Simulation summary

When an Al atom (bonded to 3 Cl, and to O of the surface) of intact adsorbed AlCl3 on amorphous SiO2 with a surface fluorine density of 4.1 nm⁻² (coverage 0.69 per nm²) is calculated with r²SCAN+rVV10 (remark: one small patch, and a learned potential made the glass; the surface is metastable, as it has a lower form), the Al–Cl bond length is 2.10 angstrom, the Al–O(surf) bond length is 1.97 angstrom and the vertical distance above the highest heavy atom of the adsorbate-free surface is 1.3 angstrom.